Calculated properties

Ca3Hf3Ge2C2 (P-4m2) by PET-MAD-S 1.6 (machine-learned potential) -> lowest optical phonon at the zone centre (negative if imaginary) 48.24 cm⁻¹
AsLi2PZn2 (R3m, no. 160), +3.6% biaxial strain in the (0001) plane by AM05 -> energy relative to the unstrained cell 17.00 meV/atom, mean in-plane stress, positive in tension 4.399 GPa
B1 calcium monosulfide, at 0.5 GPa by r2SCAN+D4 -> mean electron mass 0.42 electron masses
NiPd2Si2W (P3m1, no. 156) by r2SCAN meta-GGA (remark: doubtful: it includes the strain energy of another functional's geometry) -> energy of formation -0.18 eV per atom
As3Ga2In4Sb3 (C2, no. 5) by GGA-PBEsol -> volume 29.1 Å³ per atom
O6SiSnZn2 (R3, no. 146), +3% biaxial strain in the (0001) plane, other dimensions held by optB88-vdW -> mean electron mass 0.22 electron masses
body-centered cubic molybdenum by MACE-MPA-0 (machine-learned potential) -> shear modulus (Hill average) 109.5 GPa, Young's modulus (Hill average) 293.5 GPa, elastic constant C11 515.8 GPa, elastic constant C12 202.8 GPa, elastic constant C44 85.86 GPa [measured: shear modulus = 120 GPa (polycrystal, arc-cast), Young's modulus = 330 GPa (bcc, 293 K), C11 = 459 GPa (single crystal, 298 K), C12 = 176 GPa (single crystal, 293 K, ultrasonic), C44 = 110 GPa (bcc, single crystal, 298 K)]
PbSnSTe (R3m) by HSE06 hybrid DFT -> calculated band gap 0.33 eV